Simulation summary

[HSE06+D3] Br4Ge (I-42m, No. 121), external pressure of 1.5 GPa: ΔV/V = -18.24 %
[r2SCAN] Zr6PdSe2 (P-62m), at 10 GPa: ΔV/V = -6.621 %
[r2SCAN] Co2Ga2IrMn2Pd (P-4m2, No. 115), external pressure of 8 GPa: ΔV/V = -4.026 %
[r2SCAN] Nb8Re (I4/mmm, No. 139), external pressure of 4 GPa: ΔV/V = -2.002 %
[HSE06] Fr2H4Ni (I4/mmm, No. 139), external pressure of 1.5 GPa: ΔV/V = -9.615 %
[HSE06+D3] HgI (I4/mmm, No. 139), external pressure of 2 GPa: ΔV/V = -11.63 %
[HSE06] BiCsInK (R3m, No. 160), external pressure of 1 GPa: ΔV/V = -8.270 %
[HSE06] BrI3Na2Sn (I4mm, No. 107), external pressure of 6 GPa: ΔV/V = -23.29 %
[r2SCAN] OSSb (I4/mmm, No. 139), external pressure of 4 GPa: ΔV/V = -4.365 %
[r2SCAN] HfNi2Si4Zr (P4mm, No. 99), external pressure of 4 GPa: ΔV/V = -2.612 %
[PBEsol] FeGaNi2 (P4/mmm, No. 123), external pressure of 5 GPa: ΔV/V = -2.384 %
[r2SCAN] AsBi2ClSe (I-4m2, No. 119), external pressure of 0.5 GPa: ΔV/V = -0.959 %
[r2SCAN] Cr4Mo2V3 (P-3m1, No. 164), external pressure of 15 GPa: ΔV/V = -5.186 %
[r2SCAN] Ge3Pt2Se5 (R-3m, No. 166), external pressure of 6 GPa: ΔV/V = -5.986 %
[HSE06] Cd4HgSe2Te3 (R3m, No. 160), external pressure of 2 GPa: ΔV/V = -4.078 %
[r2SCAN] Sn3Zn2Te5 (R-3m), at 4 GPa: ΔV/V = -6.749 %